DFT (r2SCAN) predicts that trigonal BaInBi (space group P3m1, no. 156) has a density of 6.713 g/cm³, a mean distance to the nearest neighbour of 3.225 Å, a lattice constant a of 4.903 Å, a lattice constant c of 5.478 Å and a mean distance from the Bi site to its 3 nearest neighbours of 3.085 Å.